DFT results

Compound, Symmetry, Case, Theory, Result
Pb3Ge2Sn, P3m1, -, DFT-PBEsol, average DOS within approximately ±0.4 eV of the Fermi level 0.417 states/eV per atom
Al1 In3 Mg2 Y6, I4mm, -, HISS, average DOS within approximately ±0.4 eV of the Fermi level 0.452 states/eV per atom
N6 V5 Zr1, P-3m1, -, DFT-HSE06, average DOS within approximately ±0.4 eV of the Fermi level 0.549 states/eV per atom
As4 Cd3 Hg1 Sb4, R3m, +3% biaxial strain in the (0001) plane, DFT-HSE06, average DOS within approximately ±0.4 eV of the Fermi level 0.337 states/eV per atom; mean in-plane stress σ∥ (positive = tensile) 2.026 GPa